Task: estimate the r2SCAN ΔSCF on r2SCAN+rVV10 geometries result for a surface Ti atom (bonded to 5 N, and to Cl of the adsorbate; 0.1 Å below the adsorbate-free surface's top heavy atom; one of 3 alike) beside intact adsorbed SiMeCl3 on bare, unpassivated (100) TiN (adsorbed at a surface density of 0.86 × 10¹⁴ per cm²) (remark: its lab check passed, but had no case like this; its calibration, in a metal, may not carry over; at best metastable, as a reacted form is lower).
Answer: Ti 2p3/2 core-level binding energy relative to E_F (calibrated against one experimental peak) 454.78 eV